DFT results

Q: What does GW (G0W0@LDA) give for antifluorite dirubidium telluride?
A: The calculated E_gap is 3.29 eV.
In the lab, Rb2Te (phase not stated) shows a band gap of 3.3 eV.